First-principles data

crystal  symmetry  case  theory  remark  result
Rb12GaGe4TaS18  Cm, #8  -  r²SCAN+rVV10  -  density 3.26 g/cc; energy above the convex hull of competing phases 43 meV atom⁻¹; cohesive energy (E_coh) 3.76 eV/atom
Mg5Se3  I4/mmm, #139  -  r²SCAN+rVV10  -  theoretical electronic band gap 0.00 eV
AlMnSi  P4/nmm, #129  double counting: fixed, bands: pbesol, kelvin: 600  PBEsol+DMFT at 600 K with a fixed double counting  -  magnetic-ion contribution to the states at the poorer edge of the DMFT gap (0 if there is no gap or a wide band sets it) 0.00 %
Zn3O  Cmcm, #63  -  DFT (r2SCAN)  -  E_f -0.43 eV/atom
La2TbTiO6  Pmn21  -  r²SCAN+U  -  E_f -3.69 eV/atom
GaCu3O6  I41/amd, #141  -  DFT (r2SCAN)  -  site magnetic moment (max.) 1.01 μB; spontaneous magnetization 0.00 T; energy by which FM order is favored over the best competing order -11 meV per magnetic atom
FeVF5  P42/mnm  -  r²SCAN+U  -  density 3.74 g/cc; energy above the convex hull of competing phases 38 meV atom⁻¹
Pd3CoSr4As4  P63/mmc, #194  -  DFT (PBEsol)  -  net magnetization 0.17 μB/atom
TlAgHgTe2  Pnma  -  r²SCAN+rVV10  -  E_f -0.20 eV/atom
SiB2CS2  P3m1, #156  -  r²SCAN+rVV10  -  E_f -0.42 eV/atom
In4Cd3Co3  R-3m, #166  -  DFT (r2SCAN)  the magnetic order is undecided  net magnetization 0.48 μB/atom
Ni5SrP3  Cmcm, #63  -  r²SCAN+DMFT at 600 K with a fixed double counting, paramagnetic  -  PM-state E_gap (DMFT) 0.0 eV; DMFT mass renormalization 1.24; DMFT Sommerfeld coefficient per mole of formula units 11.0 mJ/(mol K²); largest single-axis instantaneous local moment from dynamical mean-field theory 0.97 μB; largest persistent on-site moment along one axis in the paramagnetic DMFT solution 0.05 μB